- CaGe(BO3)2 (No. 148): HSE06 under pressure (with r2SCAN's cells and pressures) least direct HSE06 gap's slope with the logarithm of the volume -8.42 eV